Computed values

Q: What does PBEsol ΔSCF on r²SCAN+rVV10 geometries give for an N atom (bonded to 2 C and Si, and to Mo of the surface) of intact adsorbed SiH3(NEt2) on clean Mo(110) surface (at a coverage of 0.89/nm²) (remark: its lab check passed, but had no case like this; at best metastable, as a reacted form is lower)?
A: The N 1s core-level binding energy (CLBE, Fermi-level reference, aligned to one measured peak) is 398.83 eV.

Q: What does r²SCAN ΔSCF on r²SCAN+rVV10 geometries give for an N atom (in C4H12N2Sn; bonded to 2 C and Sn; one of 2 alike) of the adsorbed product of the step O-H* + O-Sn(NMe2)3* → (O)2Sn(NMe2)2* + HNMe2 (earlier: Sn(NMe2)4 binds at O-H and loses NMe2 as HNMe2) on amorphous InGaZnO4 with 6.9 OH per nm² (coverage 0.86 per nm²) (remark: its lab check passed, but had no case like this; one small patch, and a learned potential made the glass; the surface is metastable, as it has a lower form; the product may have lower forms)?
A: The N 1s binding energy (referenced to the vacuum level of the adsorbate-free surface, calibrated to one measured line) is 402.38 eV.

Task: estimate the HSE06 ΔSCF on r²SCAN+rVV10 geometries result for a surface N atom (bonded to 3 Ga, and to Si of the adsorbate; level with the adsorbate-free surface's top heavy atom; one of 2 alike) beside reacted Si2H6 (split into H4Si2 (on N) and 2 × H (on Ga)) on GaN(10-10) (clean surface) (at a coverage of 1.01/nm²) (remark: its lab check passed, but had no case like this; other products may be lower).
Answer: N 1s binding energy (referenced to the vacuum level of the adsorbate-free surface, calibrated to one measured line) 402.44 eV and nitrogen 1s core-electron binding energy shift (ΔCEBE) from the same level in the substrate 0.65 eV

Task: estimate the HSE06 ΔSCF on r²SCAN+rVV10 geometries result for an N atom (in C5H15N2O3Sn; bonded to 2 C and Sn; accepting an H bond from O; one of 2 alike) of the adsorbed product of the step O-SnMe(NMe2)2* + O3 → O-Sn(NMe2)2(OOOMe)* (earlier: SnMe(NMe2)3 binds at O-H and loses NMe2 as HNMe2) on α-cristobalite SiO2(101) with 4.9 Q³ silanols/nm² (at a coverage of 0.61/nm²) (remark: its lab check passed, but had no case like this; the product may have lower forms).
Answer: N 1s binding energy (referenced to the vacuum level of the adsorbate-free surface, calibrated to one measured line) 404.68 eV

Q: What does r²SCAN ΔSCF on r²SCAN+rVV10 geometries give for an N atom (bonded to 2 H and C, and to W of the surface) of intact adsorbed BuNH2 on clean W(110) surface (at a coverage of 0.88/nm²) (remark: its lab check passed, but had no case like this)?
A: The N 1s core-level binding energy (CLBE, Fermi-level reference, aligned to one measured peak) is 400.00 eV.

Task: estimate the HSE06 ΔSCF on r²SCAN+rVV10 geometries result for an N atom (bonded to 2 C and Hf, and to Si of the surface; one of 2 alike) of intact adsorbed Hf(NMe2)4 on clean β-Si3N4(10-10) surface (at a coverage of 0.76/nm²) (remark: its lab check passed, but had no case like this; at best metastable, as a reacted form is lower; a bond of the surface opens).
Answer: N 1s binding energy (referenced to the vacuum level of the adsorbate-free surface, calibrated to one measured line) 406.15 eV and nitrogen 1s core-electron binding energy shift (ΔCEBE) from the same level in the substrate 2.57 eV

Task: estimate the RPBE ΔSCF on r²SCAN+rVV10 geometries result for a surface N atom (bonded to 5 Ti, and to Zr of the adsorbate; 0.1 Å above the adsorbate-free surface's top heavy atom) beside the adsorbed product of the step ZrCl4 → ZrCl3* + Cl* on TiN(100) (clean surface) (at a coverage of 0.86/nm²) (remark: its lab check passed, but had no case like this; the product may have lower forms).
Answer: N 1s core-level binding energy (CLBE, Fermi-level reference, aligned to one measured peak) 397.61 eV and nitrogen 1s core-electron binding energy shift (ΔCEBE) from the same level in the substrate 0.39 eV